Within r²SCAN, a (010)-oriented monoclinic Nb10C7 surface (space group C2/m, #12) (t_film = 15.5 Å) is found to have a work function of 3.36 eV.